Simulation summary

orthorhombic Pd2Cu3Ga8 (Cmmm)
functional: r2SCAN
energy width ΔE of the hyperbolic window: 0.00 eV
mean interband ε″ (800–2500 nm): 43

orthorhombic SrMgZn2In (Imm2)
functional: r2SCAN
energy width ΔE of the hyperbolic window: 0.00 eV
mean interband ε″ (800–2500 nm): 22

BaPd4BiP2 (P4/mmm)
functional: r2SCAN
energy width ΔE of the hyperbolic window: 0.00 eV
mean interband ε″ (800–2500 nm): 23

Ca2Ni3 (Cmce)
functional: r2SCAN
energy width ΔE of the hyperbolic window: 0.00 eV
mean interband ε″ (800–2500 nm): 31

monoclinic La3Zr2TaN6 (C2/m)
functional: r2SCAN
energy width ΔE of the hyperbolic window: 0.00 eV
mean interband ε″ (800–2500 nm): 23

orthorhombic Sr3YSe4 (Cmmm)
functional: r²SCAN+rVV10
energy width ΔE of the hyperbolic window: 0.00 eV
mean interband ε″ (800–2500 nm): 0.76

tetragonal LaPt2CuAl (I-4m2)
functional: r2SCAN
energy width ΔE of the hyperbolic window: 0.00 eV
mean interband ε″ (800–2500 nm): 42

orthorhombic La5YAu6 (Immm)
functional: r2SCAN
energy width ΔE of the hyperbolic window: 0.00 eV
mean interband ε″ (800–2500 nm): 28

hexagonal ZrNb2 (P6_3/mmc)
functional: r2SCAN
energy width ΔE of the hyperbolic window: 0.00 eV
mean interband ε″ (800–2500 nm): 54

hexagonal Y3Pt2CuIn3 (P-62m)
functional: r2SCAN
energy width ΔE of the hyperbolic window: 0.00 eV
mean interband ε″ (800–2500 nm): 26

monoclinic Mg8Pd2Sn (C2/m)
functional: r2SCAN
energy width ΔE of the hyperbolic window: 0.00 eV
mean interband ε″ (800–2500 nm): 63

Zr8In (I4/mmm)
functional: r2SCAN
energy width ΔE of the hyperbolic window: 0.00 eV
mean interband ε″ (800–2500 nm): 58

tetragonal Ba2Ca2Zn (I4/mmm)
functional: r2SCAN
energy width ΔE of the hyperbolic window: 0.00 eV
mean interband ε″ (800–2500 nm): 29

hexagonal LaCu2Zn (P6_3/mmc)
functional: r2SCAN
energy width ΔE of the hyperbolic window: 0.00 eV
mean interband ε″ (800–2500 nm): 35

tetragonal La2Rh2Ag (P4/mbm)
functional: r2SCAN
energy width ΔE of the hyperbolic window: 0.00 eV
mean interband ε″ (800–2500 nm): 32

NbW (P4/nmm)
functional: r2SCAN
energy width ΔE of the hyperbolic window: 0.00 eV
mean interband ε″ (800–2500 nm): 33

BaPt2SnAs (P21/m)
functional: r2SCAN
energy width ΔE of the hyperbolic window: 0.00 eV
mean interband ε″ (800–2500 nm): 30

rhombohedral Ca3YPd8 (R3m)
functional: r2SCAN
energy width ΔE of the hyperbolic window: 0.00 eV
mean interband ε″ (800–2500 nm): 37

orthorhombic V2Ni3B2 (Cmmm)
functional: r2SCAN
energy width ΔE of the hyperbolic window: 0.00 eV
mean interband ε″ (800–2500 nm): 57

La2Pd3ZnGa4 (P-4m2)
functional: r2SCAN
energy width ΔE of the hyperbolic window: 0.00 eV
mean interband ε″ (800–2500 nm): 36

tetragonal Y2IrSn (P4/mmm)
functional: r2SCAN
energy width ΔE of the hyperbolic window: 0.00 eV
mean interband ε″ (800–2500 nm): 27

trigonal Sc3N2 (P-3m1)
functional: r2SCAN
energy width ΔE of the hyperbolic window: 0.20 eV
mean interband ε″ (800–2500 nm): 17

TaNb2Mn (P4/mmm)
functional: r2SCAN
energy width ΔE of the hyperbolic window: 0.00 eV
mean interband ε″ (800–2500 nm): 53

orthorhombic NbVW (Cmme)
functional: r2SCAN
energy width ΔE of the hyperbolic window: 0.00 eV
mean interband ε″ (800–2500 nm): 48